{"compound": "Si₃C", "space_group": "#42", "method": "PET-OMat-S (machine-learned potential)", "frequency of the highest optical mode at Γ in the computed cell [cm^-1]": 691.0, "alloy formation energy referenced to the I4/mmm phases of silicon and carbon [meV/atom]": 120.6}
{"compound": "Sc₆B₂TlSn", "space_group": "#225", "method": "DFT (LDA)", "remark": "doubtful: differences from other cells or methods may come from unequal k-meshes, smearings or other settings", "frequency of the highest optical mode at Γ in the computed cell [cm^-1]": 556.8}